When CsAuF4 in P4/mmm is calculated with LDA, the atomic volume is 18.4 Å³ per atom.
We ran HSE06 on tetragonal Zn₂Au₂Co₂ZrHf in P4̄m2 and found that its magnetization M is 0.47 Bohr magnetons per atom.
When hexagonal PbZnTa₄C₂ in P6̄m2 is calculated with mBEEF (remark: doubtful: it includes the strain energy of another functional's geometry), the enthalpy of formation is -0.25 eV atom⁻¹.
When trigonal SnHf₂SSe₅ in P3m1 (+2% biaxial strain in the (0001) plane, other dimensions held) is calculated with MGGAC, the directionally averaged hole effective mass (harmonic mean) is 0.355 m_e.
We ran LDA on orthorhombic AuUCsTe₃ in Cmcm and found that its magnetization M is 0.33 Bohr magnetons per atom.
We ran MS-B86bl on Y2NiAl4Ge2 in I4/mmm (remark: doubtful) and found that its DOS near E_F (about ±0.2 eV) is 0.356 states/eV per atom.
We ran HSE06 on epsilon-dititanium nitride (-1.5% uniaxial strain along [001]) and found that its DOS near E_F (about ±0.2 eV) is 0.345 states/eV per atom, its energy difference ΔE with respect to the unstrained lattice is 3.872 meV/atom and its stress along the uniaxial loading direction (positive for tension) is -6.989 GPa.
We ran PBEsol on BaPbCoGe2 in I4mm and found that its theoretical band gap is 0.00 eV.
We ran r2SCAN on rhombohedral Be₂Cd₃Se₃Te₂ in R3m (at 4 GPa) and found that its atomic volume is 20.6 Å³ per atom.
We ran rVV10 on triclinic C₉H₅N in P1̄ (+1.5% biaxial strain in the (010) plane) (remark: doubtful: the cell may not be fully relaxed) and found that its theoretical band gap is 2.79 eV.
We ran SevenNet-l3i5+D3(BJ) (machine-learned potential) on monoclinic ScO₂ (scandium dioxide) in C2/m (-1.2% biaxial strain in the (001) plane) and found that its atomic volume is 10.5 Å³ per atom.
We ran r2SCAN on a sheet of SnS2 (-2.4% biaxial strain in its plane) and found that its mean distance to the closest neighbouring atom is 2.550 Å, its thickness d from the bottommost to the topmost atom is 2.985 Å, its minimum first-shell coordination distance d_min of Sn is 2.550 Å and its maximum first-shell bond length around tin is 2.550 Å.